First-principles data

Calculations on B7As3Sb4 (space group R3) (-3.6% biaxial strain in the (0001) plane) with HSE06 hybrid DFT (remark: doubtful: two programs disagree under PBEsol) yield an E(ε) − E(0) of 45.53 meV per atom.
With SevenNet-l3i5 (machine-learned potential), we obtain for 9R-BaRuO3 (space group R-3m) (-0.75% strain applied along the [1-100] axis) an E(ε) − E(0) of 0.300 meV per atom and a uniaxial normal stress (compression negative) of -0.892 GPa.
With r2SCAN meta-GGA, we obtain for Ga3In3P2Sb4 (space group Cm) (+3% biaxial strain in (001), no Poisson relaxation) an E(ε) − E(0) of 19.48 meV per atom and an average in-plane normal stress (+ tensile, − compressive) of 3.401 GPa.
With SevenNet-0 (machine-learned potential), we obtain for MoRh6Ga (space group P4/mmm) (+1.2% strain applied along the [100] axis) an E(ε) − E(0) of 0.956 meV per atom and a uniaxial normal stress (compression negative) of 1.726 GPa.